Computed values

Formula & Space group & measured & Functional & ΔE$_f$ [eV/atom] \\
\hline
monoclinic chromic sulfide & C2/m, no. 12 & Cr2S3 (phase not stated): formation enthalpy = -110 kcal/mol (298 K) & r²SCAN+rVV10 & -1.02 \\
rhombohedral sodium hexafluoroarsenate(V) & R-3, no. 148 & - & r2SCAN & -2.56 \\
monoclinic niobium oxydiiodide & C2, no. 5 & - & optB86b-vdW & -1.36 \\
hexagonal HgNb$_3$S$_6$ & P-6m2, no. 187 & - & PBEsol & -0.99 \\